Computed values

Crystal & Space group & Method & Formation energy [eV atom⁻¹] \\
\hline
Fe5Sb4 & Imm2, no. 44 & r²SCAN & 0.11 \\
Mg14NiSn & P-6m2, no. 187 & r²SCAN & 0.00 \\
AsLi2MnO6 & C2, no. 5 & r²SCAN+U & -1.71 \\
C22H38N2O6S2 & P-1, no. 2 & r²SCAN+rVV10 & -0.31 \\